DFT results

BLYP predicts that YSc2InN in P4/mmm has a calculated electronic band gap of 0.0 eV.
r2SCAN gives Pt4Cr in P-1 (biaxially strained by -3.6% in the (100) plane) a calculated electronic band gap of 0.0 eV.